{"formula": "reaction WBr5* + SiCl3* → WBr4* + SiBrCl3* on the Si-terminated tetragonal WSi2(112) surface", "xc": "rev-vdW-DF2", "remark": "further bonds break past the saddle", "W-Br separation at the saddle point for the dissociating bond [Å]": 3.21, "length of the forming Br-Si bond in the transition state [Å]": 3.26, "absolute value of the transition-state imaginary frequency, frozen slab [cm^-1]": 70, "q_Bader(ads) at the TS [e]": -2.08, "E_ZPE(TS) − E_ZPE(IS) [eV]": -0.01}